compound & symmetry & case & method & result \\
\hline
(11-20) As2Cu2U surface & No. 164 & 6.0-Å-thick slab & PBEsol & calculated energy band gap 0.0 eV \\
RuCoNiAl & I-4m2 & neutral B interstitial, 32-atom cell, from the pure elements & PBEsol & E_form -0.2 eV \\
ZnGeO3 & Pnma & Ag substituting for Zn, 1 in 8 & r²SCAN+rVV10 & substitution energy E_sub 4.1 eV \\
CoPd5As & P4/mmm & neutral Pd vacancy (11-fold site), 28-atom cell & PBEsol & average outward breathing displacement of the defect's nearest neighbours -0.039 angstrom; maximum change in position of a host atom 0.145 angstrom \\